Simulation summary

Calculations on the recoil ejection of HfCl4 from the surface of amorphous HfO2 with 6.7 OH per nm², then modified (OH replaced by Cl: 6.7 per nm²) (kick along the outward normal to the group HfCl4 as a whole with ligands that it shared with its neighbours, which has 2 Hf-O and 4 Cl-Hf bonds to the surface and whose Hf lies 2.37 Å below the highest atom, 1.19 nm² cell at 0 K, one trajectory after a recoil of 11.8 eV) with r2SCAN molecular dynamics (remark: a learned potential made the glass) yield a rise of the HfCl4 (at 20.04 fs) of 0.51 Å, a rise of the HfCl4 (at 44.04 fs) of 1.03 Å, a rise of the HfCl4 (at 74.04 fs) of 1.54 Å, a rise of the HfCl4 (at 110.04 fs) of 2.02 Å, a rise of the HfCl4 (at 158.04 fs) of 2.50 Å and a rise of the HfCl4 (at 227.04 fs) of 3.02 Å.